Computed values

gaseous SiF2(OEt), name: ethoxodifluorosilicon
functional: binary-encounter-Bethe (BEB) theory on G0W0 levels//ωB97X-D3(BJ)
remark: not checked against measurements
total ionization cross section at an incident electron energy of 10 eV: 0.0278 Å²
total ionization cross section at an incident electron energy of 12 eV: 0.169 Å²
total ionization cross section at an incident electron energy of 15 eV: 0.789 Å²
total ionization cross section at an incident electron energy of 20 eV: 2.88 Å²
total ionization cross section at an incident electron energy of 30 eV: 6.72 Å²
total ionization cross section at an incident electron energy of 50 eV: 10.4 Å²

N vacancy near the interface of SiO2 on polar Al0.25Ga0.75N surfaces, 3.9 Å into the Al0.25Ga0.75N from interface 1, the metal face, (0001), of Al0.25Ga0.75N against SiO2, at a site bonded to 2 Al + 2 Ga
functional: HISS
remark: one site in one model; shallow levels aren't counted; includes a wider rearrangement of the stack
energetically favoured charge state with E_F at the top of the Al0.25Ga0.75N valence band: 3 e
stable charge q at the Al0.25Ga0.75N conduction-band edge Fermi level position: -1 e

H on ethylbenzene-precovered Mo(321) (1.8 molecules nm⁻²), 1.67 nm² cell, PhEt: ethylbenzene
functional: optB88-vdW//rev-vdW-DF2
remark: the same calculation in rev-vdW-DF2 missed its lab check on clean surfaces
formation energy relative to H2(g): -0.74 eV

monoclinic hafnium dioxide [P21/c, monoclinic], Zr_Hf-N_i pair, charge 0, spin 1/2, about C1 symmetry, nucleus: N with 1 O at 1.38 Å, 2 Hf at 2.18 to 2.21 Å and 1 Zr at 2.73 Å, part of the defect and with the most spin
functional: hybrid DFT (HSE06)
remark: this charge is never the stable one
l = 1 component of the spin population in the atom's PAW sphere: 0.479 electrons

cubic ordered Mg0.25Zn0.75Se [P-43m, cubic], Au_Zn, alloy with ordered site occupancies
functional: DFT (r2SCAN)
number of unpaired electrons (q = 0): 1
number of unpaired electrons (q = -1): 0.0

orthorhombic molybdenum hemicarbide [Pbcn, orthorhombic], migration of the Ga interstitial, cell edges ordered a < c < b
functional: DFT (r2SCAN)
Bader charge of Ga in the lowest-energy configuration: -0.10 e
local magnetic moment on Ga in the most stable configuration: 0 μB
relaxation volume in the lowest-energy state: 15.2 Å^3
d_min(Ga-C) in the lowest-energy configuration: 2.36 Å
d_min(Ga-Mo) in the lowest-energy configuration: 2.37 Å

O vacancy in low-density a-InGaZnO4 (density 5.24 g/cm³), 168-atom supercell, sample 6
functional: r2SCAN + transition-state theory
remark: a learned potential made the glass; not checked against measurements; corrected for the glass's own relaxation
log10 of the effective defect diffusivity in cm²/s at 100 °C, Fermi level at the conduction band minimum, including trapping at charge 0: -23.7

O replacing N at the Σ5 [001] tilt boundary with symmetric (310) boundary planes in NaCl-structure TiN, areal solute density 1/0.57 nm⁻²
functional: DFT (r2SCAN)
remark: not checked against measurements
Rice-Wang embrittlement energy per solute atom, signed negative for embrittlers and positive for cohesion enhancers, solute not redistributed after cleavage: 0.40 eV
ΔW_sep per unit area, no solute redistribution after cleavage: 0.11 J m⁻²
solute segregation energy to the free surface of TiN, substitutional bulk reference, no migration to another surface site after cleavage (negative favours segregation): -0.23 eV